Computed values

CaAlF6 (space group Fm-3m), +1.5% uniaxial strain along [111], other dimensions held / PET-MAD-S 1.6 (machine-learned potential) / wavenumber of the lowest-lying optical phonon at the Brillouin zone centre (negative if imaginary): -26.46 cm⁻¹
Ba2TaO4 (space group I4/mmm), at 2 GPa / SevenNet-0 (machine-learned potential) / wavenumber of the lowest-lying optical phonon at the Brillouin zone centre (negative if imaginary): 79.35 cm⁻¹
AuAg₉ (space group P4/mmm) / EAM (force field) / wavenumber of the lowest-lying optical phonon at the Brillouin zone centre (negative if imaginary): 30.68 cm⁻¹
Zn₂Hg₂CdTe₅ (space group R3m) / SevenNet-0 (machine-learned potential) / wavenumber of the lowest-lying optical phonon at the Brillouin zone centre (negative if imaginary): 17.68 cm⁻¹
Mn₃Mg₃Se₄Te₂ (space group P3m1), +3% (0001) biaxial strain, out-of-plane dimension fixed / r2SCAN (remark: not the ground state) / wavenumber of the lowest-lying optical phonon at the Brillouin zone centre (negative if imaginary): 25.84 cm⁻¹
Al6PAs5 (space group P-4m2), at 2 GPa / PBEsol / wavenumber of the lowest-lying optical phonon at the Brillouin zone centre (negative if imaginary): 63.70 cm⁻¹ / isotropic average of the lattice thermal conductivity tensor at 300 K: 42.27 W/m·K / κ_L perpendicular to c at 300 K: 46.66 W/m·K / lattice thermal conductivity in the c direction at 300 K: 33.49 W/m·K / directionally averaged lattice thermal conductivity at 300 K without isotope scattering: 42.27 W/m·K
Ru₂NbTi (space group P4/mmm), [100]–[001] shear strain: +2.4% / r2SCAN / wavenumber of the lowest-lying optical phonon at the Brillouin zone centre (negative if imaginary): 112.2 cm⁻¹
InLu₂La (space group P4/mmm) / MACE-MPA-0 (machine-learned potential) / wavenumber of the lowest-lying optical phonon at the Brillouin zone centre (negative if imaginary): 52.25 cm⁻¹
AuK₂Br₂Cl₂ (space group Cmmm), -1% biaxial strain parallel to (001) / PET-OMAD-S (machine-learned potential) / wavenumber of the lowest-lying optical phonon at the Brillouin zone centre (negative if imaginary): 49.28 cm⁻¹
ZnHgMgTe₃ (space group Cm) / PBEsol / wavenumber of the lowest-lying optical phonon at the Brillouin zone centre (negative if imaginary): 30.12 cm⁻¹
Sn₂Si₃C₄Ge (space group R3m), pressure: 1.5 GPa / PBEsol / wavenumber of the lowest-lying optical phonon at the Brillouin zone centre (negative if imaginary): 63.49 cm⁻¹
B20 PtAl (space group P213), +3.6% uniaxial strain along [111] / r2SCAN / wavenumber of the lowest-lying optical phonon at the Brillouin zone centre (negative if imaginary): 92.23 cm⁻¹
Zn₂Pd₂La₄BC (space group I4/mmm) / PET-MAD-S 1.6 (machine-learned potential) / wavenumber of the lowest-lying optical phonon at the Brillouin zone centre (negative if imaginary): 26.45 cm⁻¹
In₂MgSe₄ (space group I4̄2m), +1.6% (110) biaxial strain, out-of-plane dimension fixed / WC / wavenumber of the lowest-lying optical phonon at the Brillouin zone centre (negative if imaginary): 61.84 cm⁻¹
HfO₂ (space group Pmn2₁), [100]–[010] shear strain: +2.25% / PBEsol / wavenumber of the lowest-lying optical phonon at the Brillouin zone centre (negative if imaginary): 115.3 cm⁻¹ / average high-frequency dielectric constant: 5.112 / long-wavelength refractive index n_∞ averaged over polarisation directions: 2.261; vs observed: unstrained HfO2 (phase not stated): electronic permittivity 4 (from refractive index squared), refractive index 2.122 (at 589 nm)
CaO₂ (space group Immm) / MACE-MPA-0 (machine-learned potential) / wavenumber of the lowest-lying optical phonon at the Brillouin zone centre (negative if imaginary): 218.6 cm⁻¹
Bi₂MgTe₄ (space group R3̄m), [0001]–[11̄00] shear strain: +2.4% / rVV10 / wavenumber of the lowest-lying optical phonon at the Brillouin zone centre (negative if imaginary): 26.84 cm⁻¹
AgSr₂As (space group Fm3̄m) / PBEsol / wavenumber of the lowest-lying optical phonon at the Brillouin zone centre (negative if imaginary): 72.56 cm⁻¹
Hg₂AgBSe₄ (space group I4̄) / LDA / wavenumber of the lowest-lying optical phonon at the Brillouin zone centre (negative if imaginary): 18.00 cm⁻¹
VGeP (space group P4/nmm), cell parameters taken from TaGeP / HISS / wavenumber of the lowest-lying optical phonon at the Brillouin zone centre (negative if imaginary): 84.13 cm⁻¹
In₃BN₃P (space group P3m1), +2% biaxial strain parallel to (112̄0) / N12 / wavenumber of the lowest-lying optical phonon at the Brillouin zone centre (negative if imaginary): 61.01 cm⁻¹
SnGe₂Si₂ (space group Imm2) / PET-OMAD-S (machine-learned potential) / wavenumber of the lowest-lying optical phonon at the Brillouin zone centre (negative if imaginary): 48.96 cm⁻¹
Mg₂Hf₃ (space group R3̄m) / r2SCAN / wavenumber of the lowest-lying optical phonon at the Brillouin zone centre (negative if imaginary): 86.57 cm⁻¹
In2AlN2Sb (space group P3m1) / LDA / wavenumber of the lowest-lying optical phonon at the Brillouin zone centre (negative if imaginary): 26.38 cm⁻¹
SnIn₂Sr₃Ge (space group Imm2), cell parameters taken from Sr₃Al₂SnGe / PBEsol / wavenumber of the lowest-lying optical phonon at the Brillouin zone centre (negative if imaginary): 39.93 cm⁻¹
Cu2VS4 (space group P-42m), +2.4% biaxial strain in the (001) plane / r²SCAN+D3(BJ) (remark: doubtful) / wavenumber of the lowest-lying optical phonon at the Brillouin zone centre (negative if imaginary): 83.03 cm⁻¹
monoclinic wolframite NbScO₄, +3% biaxial strain parallel to (001) / PBEsol / wavenumber of the lowest-lying optical phonon at the Brillouin zone centre (negative if imaginary): 124.3 cm⁻¹ / average high-frequency dielectric constant: 5.425 / long-wavelength refractive index n_∞ averaged over polarisation directions: 2.329
Bi₄CaSrO₈ (space group Cm) / rVV10 / wavenumber of the lowest-lying optical phonon at the Brillouin zone centre (negative if imaginary): 34.99 cm⁻¹
Ga₂Mg₂CaN₄ (space group Cm) / r2SCAN / wavenumber of the lowest-lying optical phonon at the Brillouin zone centre (negative if imaginary): 111.3 cm⁻¹ / average high-frequency dielectric constant: 5.433 / long-wavelength refractive index n_∞ averaged over polarisation directions: 2.331
CrCoF₆ (space group R3̄), cell parameters taken from CoWF₆ / PBEsol / wavenumber of the lowest-lying optical phonon at the Brillouin zone centre (negative if imaginary): 67.17 cm⁻¹
InLiTe₂ (space group P3̄m1), +1.5% axial strain along [112̄0] at fixed cross-section / PET-OMat-S (machine-learned potential) / wavenumber of the lowest-lying optical phonon at the Brillouin zone centre (negative if imaginary): 72.60 cm⁻¹
Au₂Nb₃ (space group I4/mmm) / PBEsol / wavenumber of the lowest-lying optical phonon at the Brillouin zone centre (negative if imaginary): 98.18 cm⁻¹